Task: estimate the r2SCAN+rVV10 result for the reaction N2H4 → NHNH2* + H* (dissociative adsorption) on bare InAs(110) (1.57 nm² cell).
Answer: q_Bader of the reacting As atom at the TS -0.60 e, q_Bader of the reacting In atom at the TS 0.93 e, q_Bader of the reacting N atom at the TS -0.83 e and q_Bader of the reacting H atom at the TS 0.01 e

Q: What does r2SCAN+rVV10 give for the reaction PH2C(CH3)3(g) → PHC(CH3)3* + H* (dissociative adsorption; PHC(CH3)3 goes to the Ga atom and H to the As atom) at two bonded surface atoms (bare Ga and bare As) on unpassivated clean GaAs(110) surface (lateral cell area of 1.35 nm²)?
A: The q_Bader of the reacting As atom at the TS is -0.59 e, the q_Bader of the reacting Ga atom at the TS is 0.74 e, the q_Bader of the reacting P atom at the TS is 0.68 e and the q_Bader of the reacting H atom at the TS is -0.01 e.